Computed values

A Zn–Si defect pair (Zn_Al–Si_Al) in sapphire (aluminum oxide) (charge -1, spin 1/2, about C1 symmetry, nucleus: O with 1 Si at 1.74 Å and 3 Al at 1.88 to 2.09 Å, 1.74 Å from the atom with the most spin) was studied in PBEsol on HSE06 geometries (remark: this charge is never the stable one), where its isotropic ¹⁷O HFCC equals -108 MHz, its anisotropic ¹⁷O hyperfine coupling constant b (A∥ = a + 2b) equals -6.90 MHz and its Voronoi spin population of the atom equals 0.052 electrons.

Within HSE06 hybrid DFT, a N–Ca defect pair (N_O–Ca_Hf) in baddeleyite-type hafnia (charge +2, spin 1/2, on the O site with 3 Hf at a mean 2.08 Å, about C1 symmetry, nucleus: O with 1 N at 1.36 Å, 2 Hf at 2.12 to 2.40 Å and 1 Ca at 2.29 Å, 1.36 Å from the atom with the most spin) is found to have an isotropic ¹⁷O HFCC of -13.7 MHz, an anisotropic ¹⁷O hyperfine coupling constant b (A∥ = a + 2b) of -22.7 MHz, a ¹⁷O quadrupole coupling constant of -11.1 MHz, a quadrupole asymmetry parameter of 0.18, a Voronoi spin population of the atom of 0.120 electrons and a net s-electron spin within the atom's projector augmented-wave sphere of 0.002 electrons.

A Sr–Nb defect pair (Sr_Zr–Nb_Zr) in monoclinic zirconium dioxide (P21/c, no. 14) (charge -2, spin 1/2, about C1 symmetry, nucleus: O with 1 Nb at 2.04 Å and 2 Zr at 2.08 to 2.14 Å, 2.04 Å from the atom with the most spin) was studied in r²SCAN on HSE06 geometries (remark: in a test radical the isotropic part was over 25% off the all-electron value), where its isotropic ¹⁷O HFCC equals -0.48 MHz and its anisotropic ¹⁷O hyperfine coupling constant b (A∥ = a + 2b) equals -3.25 MHz.

Within HSE06 hybrid DFT, In on Ga's site next to Mg on Ga's site in beta-Ga2O3 (C2/m) (charge 0, spin 1/2, on the Ga site with 6 O at a mean 2.00 Å and the Ga site with 6 O at a mean 2.00 Å, about C1 symmetry, nucleus: O with 3 Ga at 1.85 to 1.93 Å, 2.75 Å from the atom with the most spin) is found to have an isotropic ¹⁷O HFCC of -5.37 MHz, an anisotropic ¹⁷O hyperfine coupling constant b (A∥ = a + 2b) of -6.01 MHz, a ¹⁷O quadrupole coupling constant of 6.58 MHz, a quadrupole asymmetry parameter of 0.13, a Voronoi spin population of the atom of 0.031 electrons and a net s-electron spin within the atom's projector augmented-wave sphere of 0.001 electrons.